DFT results

SiCl2 in Pnma, orthorhombic, Bi on the Si site (Bi_Si), on 1 of 8 sublattice sites | HISS | calculated gap between filled and empty levels 0.000 eV
Mn3Co4Ga in I4/mmm, (100) surface, 6.0 Å film | r2SCAN meta-GGA | surface energy 2.19 J/m²